| Compound | Symmetry | lab value | Functional | net spin moment [μB/atom] |
|---|---|---|---|---|
| monoclinic Na8Cu5O10 | Cm | - | r²SCAN | 0.0 |
| Mg3MnO4 | I4/mmm | - | r2SCAN+U | 0.0 |
| hexagonal TiCrP | P-62m | - | r²SCAN | 0.1 |
| monoclinic Lu5Ru2O12 | C2/m | - | r²SCAN | 0.0 |
| rhombohedral LiCa3RuO6 | R-3c | - | r²SCAN | 0.0 |
| tetragonal Ti3Si | P4_2/n | - | r²SCAN | 0.0 |
| Chevrel phase CeMo6S8 | - | - | r²SCAN | 0.0 |
| MnV2O4 | I41/a | MnV2O4 (spinel, Fd-3m): saturation moment per atom = 0.293 μB (4 K) | r2SCAN+U | 0.1 |
| monoclinic Gd2W2O9 | P2_1/c | - | r²SCAN | 0.0 |
| rhombohedral AlCr3VTe8 | R3m | - | r2SCAN+rVV10 | 0.8 |
| monoclinic FeZrCl6 | C2/c | - | r2SCAN+U+rVV10 | 0.0 |
| L10 MnPd | P4/mmm | - | r²SCAN | 0.0 |
| Co2N | Pnnm | - | r²SCAN | 0.0 |
| gamma-manganese dioxide | C2/m | - | r2SCAN+U | 0.3 |
| rhombohedral lanthanum nickel manganite | - | La2NiMnO6 (double perovskite, P21/c): saturation moment per atom = 0.496 μB (ceramic, low temperature) | r2SCAN+U | 0.5 |
| cubic PdHfF6 | Fm-3m | - | r²SCAN | 0.0 |
| tetragonal lithium iron arsenide | P4/nmm | - | r²SCAN | 0.0 |
| K2CuP2O7 | P-421m | - | r²SCAN | 0.0 |
| RbCaFe4As4 | P4/mmm | - | r²SCAN | 0.0 |
| orthorhombic rhodium tetrafluoride | Fdd2 | - | r²SCAN | 0.2 |
| BaYCo4O7 | Cmc21 | - | r2SCAN+U | 0.0 |
| orthorhombic Ba4Cu2Sc2O9 | Fmmm | - | r²SCAN | 0.0 |
| C6H8N2NiO4S | Cmcm | - | r2SCAN+rVV10 | 0.0 |
| cubic CrTeS | F-43m | - | r²SCAN | 0.0 |